Calculated properties

Within DFT-r2SCAN, diffusion of the O interstitial or interstitialcy along the Σ13 (31-40) twin boundary in WC-type TaN (remark: not checked against measurements) is found to have an energy of the defect at the boundary minus that of the same defect in bulk TaN of -3.70 eV.